Computed values

Q: What does r2SCAN+rVV10 give for the reaction HfCl4 → HfCl3* + Cl* at a full inhibitor layer of bis(dimethylamino)dimethylsilane (bound by SiMe2(NMe2)2 + H* → SiC4H12N* + C2H7N; 1.7 per nm²) on amorphous HfO₂ surface with an OH density of 6.7 nm⁻² (1.19 nm² surface unit cell) (remark: not checked against measurements; includes a rearrangement of the surface; one patch of a glass that a learned potential made)?
A: The apparent barrier (transition state vs. separated reactants) is -1.24 eV, the E_TS − E_IS, with the adsorbed state as initial state (IS) is 0.96 eV, the change in transition-state energy due to the inhibitor (inhibited − uninhibited, most favorable site on each) is 1.03 eV and the adsorbed-product state energy with respect to the isolated reactants is -1.35 eV.

Task: estimate the rev-vdW-DF2//r2SCAN+rVV10 result for the reaction MoCl5 → MoCl4* + Cl* on wz-CoO(0001) with 5.7 bridging OH nm⁻², as a model of the native oxide on cobalt (1.40 nm² surface unit cell) (remark: r2SCAN+rVV10 missed its lab check on barriers; a higher saddle may lie on the way; a lower path may exist; other bonds change too; this method nearly closes the oxide's gap).
Answer: apparent barrier (transition state vs. separated reactants) -3.72 eV

Q: What does r2SCAN on r2SCAN+rVV10 geometries give for the reaction Si-O + H2O → Si-OH + H-O of one molecule with one Si-O bond in amorphous SiO2 with one OH group to six Si (modelled as Si36O75H6) (at one 1.62 Å bond picked for a low product, with the attacked Si bonded to 4 O, and the leaving O to 2 Si at an angle of 152° to the bond) (remark: barely checked against measurements; the glass is a bond-switching model; probably about 0.2 eV too low, to judge by coupled cluster on molecules)?
A: The relative TS energy ΔE_TS (w.r.t. the gas-phase reactant and guest-free glass) is 1.04 eV and the energy barrier relative to the most stable pre-reaction complex at the bond is 1.65 eV.

Task: estimate the r2SCAN+rVV10 result for the reaction Ru(tmm)(CO)3 → Ru(tmm)(CO)2* + CO (Ru(tmm)(CO)3 = tricarbonyl(trimethylenemethane)ruthenium) at a full inhibitor layer of CF3COOH (bound by CF3COOH + NH2* → C2O2F3* + NH3; 3.4 per nm²) on amorphous Si3N4 with 4.3 NH2 and 4.3 NH per nm² (1.16 nm² cell) (remark: not checked against measurements; its edge-sharing tetrahedra may be unusually reactive; one patch of a glass that a learned potential made; the slab has a lower form).
Answer: apparent barrier (transition state vs. separated reactants) 1.61 eV, E_TS − E_IS, with the adsorbed state as initial state (IS) 2.22 eV, change in transition-state energy due to the inhibitor (inhibited − uninhibited, most favorable site on each) 0.70 eV, adsorbed-product state energy with respect to the isolated reactants 1.40 eV and ΔE_rxn (separated reactants → separated products) 1.54 eV

Task: estimate the r2SCAN+rVV10 result for the reaction O-H* + Ru(EtCp)2 → O-Ru(EtCp)* + EtCpH (Ru(EtCp)2 = bis(ethylcyclopentadienyl)ruthenium) at a full inhibitor layer of dichlorodimethylsilane (bound by SiMe2Cl2 + H* → SiC2H6Cl* + HCl; 2.8 per nm²) on amorphous SiO₂ surface with an OH density of 4.1 nm⁻² (1.45 nm² surface unit cell) (remark: not checked against measurements; one patch of a glass that a learned potential made; the slab has a lower form).
Answer: apparent barrier (transition state vs. separated reactants) 1.64 eV, E_TS − E_IS, with the adsorbed state as initial state (IS) 2.26 eV, adsorbed-product state energy with respect to the isolated reactants 1.30 eV and ΔE_rxn (separated reactants → separated products) 2.16 eV

Task: estimate the r2SCAN on r2SCAN+rVV10 geometries result for the reaction Sr-O + H2O → Sr-OH + H-O of one molecule with one Sr-O bond in SrTiO₃ in non-crystalline form (a single bond of length 2.63 Å selected for low TS energy, target Sr bound to 7 O, departing O bound to 1 Ti plus 3 Sr at 90°, 118° and 145° from the bond) (remark: barely checked against measurements; a learned potential made the glass; other bonds change too; probably about 0.2 eV too low, to judge by coupled cluster on molecules; the search is unsure in glasses with a metal; the attacked bond doesn't fully break).
Answer: relative TS energy ΔE_TS (w.r.t. the gas-phase reactant and guest-free glass) -0.85 eV

Q: What does PBE0-D3(BJ) on r2SCAN+rVV10 geometries give for the reaction Si-O + H2O → Si-OH + H-O of one molecule with one Si-O bond in borosilicate glass with four B to 15 Si (modelled as Si30B8O72) (at one 1.63 Å bond picked as typical, with the attacked Si bonded to 4 O, and the leaving O to 2 Si at an angle of 140° to the bond) (remark: barely checked against measurements; the glass is a bond-switching model; probably about 0.2 eV too low, to judge by coupled cluster on molecules)?
A: The relative TS energy ΔE_TS (w.r.t. the gas-phase reactant and guest-free glass) is 1.37 eV and the energy barrier relative to the most stable pre-reaction complex at the bond is 1.79 eV.

Task: estimate the HSE06-D3(BJ)//r2SCAN+rVV10 with a CCSD(T) cluster correction result for the etch step (*Si)GeBr3 + H(g) → *Si• + GeHBr3(g) (H• breaking the last Ge-Si back bond, from the Ge side) on Si(111) with every top Si atom bearing a single H (surface unit cell of 1.15 nm²) (remark: this method missed its lab check on barriers; semilocal DFT tends to lower or remove radicals' barriers; the saddle covers only a later part of the step).
Answer: energy of the transition state relative to the isolated reactants 0.18 eV

Task: estimate the rev-vdW-DF2//r2SCAN+rVV10 result for the reaction O-H* + HfCl4 → O-HfCl3* + HCl at a full inhibitor layer of bis(dimethylamino)dimethylsilane (bound by SiMe2(NMe2)2 + H* → SiC4H12N* + C2H7N; 1.8 per nm²), less one molecule per cell, on amorphous Al₂O₃ surface with an OH density of 7.2 nm⁻² (1.11 nm² surface unit cell) (remark: not checked against measurements; one patch of a glass that a learned potential made; the slab has a lower form).
Answer: apparent barrier (transition state vs. separated reactants) -1.31 eV, E_TS − E_IS, with the adsorbed state as initial state (IS) 0.94 eV, change in transition-state energy due to the inhibitor (inhibited − uninhibited, most favorable site on each) 0.01 eV, adsorbed-product state energy with respect to the isolated reactants -1.42 eV and ΔE_rxn (separated reactants → separated products) -1.21 eV

Task: estimate the r2SCAN+rVV10 result for the reaction O-H* + Ru(tmm)(CO)3 → O-Ru(CO)3(tmm·H)* (Ru(tmm)(CO)3 = tricarbonyl(trimethylenemethane)ruthenium) at a full inhibitor layer of acetylacetone (enol) (bound by Hacac + OH* → C5H7O2* + H2O; 2.8 per nm²), less one molecule per cell, on Cu₂O(100) with 5.6 bridging OH/nm² (model of native copper oxide) (1.43 nm² surface unit cell) (remark: not checked against measurements).
Answer: apparent barrier (transition state vs. separated reactants) 0.50 eV, E_TS − E_IS, with the adsorbed state as initial state (IS) 1.14 eV, change in transition-state energy due to the inhibitor (inhibited − uninhibited, most favorable site on each) 0.31 eV and adsorbed-product state energy with respect to the isolated reactants -0.19 eV

Q: What does r2SCAN on r2SCAN+rVV10 geometries give for the reaction Ge-S + H2O → Ge-OH + H-S of one molecule with one Ge-S bond in GeS₂ in non-crystalline form (3 typical bonds, averaged) (remark: barely checked against measurements; a learned potential made the glass; probably about 0.2 eV too low, to judge by coupled cluster on molecules; a higher saddle may lie on the way; at some sites a higher saddle may lie on the way)?
A: The relative TS energy ΔE_TS (w.r.t. the gas-phase reactant and guest-free glass) is 0.94 eV.

Q: What does rev-vdW-DF2//r2SCAN+rVV10 give for the reaction SiH2I2 → SiH2I* + I* at a full inhibitor layer of butanethiol (bound by BuSH → C4H9S* + ½ H2; 5.6 per nm²), less one molecule per cell, on bare TiN(100) surface (1.78 nm² surface unit cell) (remark: not checked against measurements; the reference layer relaxed to a lower form; the top may be a constrained point on the way into the layer)?
A: The apparent barrier (transition state vs. separated reactants) is 0.03 eV.

Task: estimate the rev-vdW-DF2//r2SCAN+rVV10 result for the reaction O-H* + Ru(tmm)(CO)3 → O-Ru(CO)3(tmm·H)* (Ru(tmm)(CO)3 = tricarbonyl(trimethylenemethane)ruthenium) at a full inhibitor layer of ethanol (bound by EtOH + OH* → C2H5O* + H2O; 4.7 per nm²), less one molecule per cell, on amorphous Ta2O5 with 4.7 OH per nm² (1.27 nm² cell) (remark: not checked against measurements; one patch of a glass that a learned potential made; the slab has a lower form).
Answer: apparent barrier (transition state vs. separated reactants) 0.78 eV, E_TS − E_IS, with the adsorbed state as initial state (IS) 1.32 eV, change in transition-state energy due to the inhibitor (inhibited − uninhibited, most favorable site on each) 0.45 eV and adsorbed-product state energy with respect to the isolated reactants -0.55 eV

Task: estimate the r2SCAN+rVV10 result for the reaction Si-O + H2 → Si-H + H-O of one molecule with one Si-O bond in amorphous HfSiO4 (at one 1.61 Å bond picked as typical, with the attacked Si bonded to 4 O, and the leaving O to 2 Si at an angle of 136° to the bond) (remark: barely checked against measurements; a learned potential made the glass; probably about 0.2 eV too low, to judge by coupled cluster on molecules; the search is unsure in glasses with a metal; the highest of 2 saddles; the attacked bond doesn't fully break; a higher saddle may lie on the way).
Answer: relative TS energy ΔE_TS (w.r.t. the gas-phase reactant and guest-free glass) 2.55 eV and energy barrier relative to the most stable pre-reaction complex at the bond 2.60 eV

Task: estimate the rev-vdW-DF2//r2SCAN+rVV10 result for the reaction Hf(NMe2)4 → C8H23HfN4* + H* (by C-H scission; Hf(NMe2)4 = tetrakis(dimethylamido)hafnium) at a full inhibitor layer of 1-hexyne (bound by BuCCH → C6H9* + ½ H2; 6.1 per nm²), less one molecule per cell, on clean Cu(111) (1.48 nm² surface unit cell) (remark: not checked against measurements; a surface atom is drawn up, over an unknown barrier; from a constrained structure, not a true saddle).
Answer: apparent barrier (transition state vs. separated reactants) 3.11 eV and E_TS − E_IS, with the adsorbed state as initial state (IS) 3.81 eV

Task: estimate the r2SCAN on r2SCAN+rVV10 geometries result for the reaction Si-C + HF → Si-F + H-C of one molecule with one Si-C bond in H-containing amorphous SiBCN (8 at.% H, simulated as Si₂₈B₂₄N₅₄C₈H₁₀) (lowest among the bonds of this kind examined) (remark: barely checked against measurements; the glass is a bond-switching model; this glass's gap and easiest reactions may be those of defects; probably about 0.2 eV too low, to judge by coupled cluster on molecules; the molecule may have easier ways to react; the attacked bond doesn't fully break).
Answer: relative TS energy ΔE_TS (w.r.t. the gas-phase reactant and guest-free glass) -0.44 eV